DFT results

monoclinic Sc2Ni6Si (C2/m) was studied in DFT-r2SCAN, where its density equals 6.76 g/cm³, its energy above competing phases equals 37 meV/atom, its cohesive energy equals 5.02 eV/atom and its states at Fermi level equals 0.48 per eV per atom.
NaPt4Ge4 (I422) was studied in DFT-r2SCAN, where its density equals 10.40 g/cm³, its energy above competing phases equals 20 meV/atom, its cohesive energy equals 4.84 eV/atom and its states at Fermi level equals 0.15 per eV per atom.
Pd5AgP (P4/mmm) was studied in DFT-r2SCAN, where its density equals 10.42 g/cm³, its energy above competing phases equals 6 meV/atom, its cohesive energy equals 4.15 eV/atom and its states at Fermi level equals 0.38 per eV per atom.
monoclinic Cd15RhO8Te8 (C2) was studied in DFT-r2SCAN, where its density equals 6.48 g/cm³, its energy above competing phases equals 186 meV/atom and its cohesive energy equals 2.67 eV/atom.
Within DFT-r2SCAN, tetragonal CaIrAl4Si2 (P4/mmm) is found to have a density of 4.59 g/cm³, an energy above competing phases of -34 meV/atom, a cohesive energy of 4.71 eV/atom and a states at Fermi level of 0.18 per eV per atom.
orthorhombic BaTb2O4 (Pnma) was studied in DFT-r2SCAN, where its density equals 7.81 g/cm³ and its energy above competing phases equals -30 meV/atom.
Within DFT-r2SCAN, triclinic magnesium metavanadate (P-1) is found to have a density of 3.66 g/cm³, an energy above competing phases of 17 meV/atom and a cohesive energy of 5.78 eV/atom.
cubic TmPd2In (Fm-3m) was studied in DFT-r2SCAN, where its density equals 11.08 g/cm³, its energy above competing phases equals -36 meV/atom and its states at Fermi level equals 0.45 per eV per atom.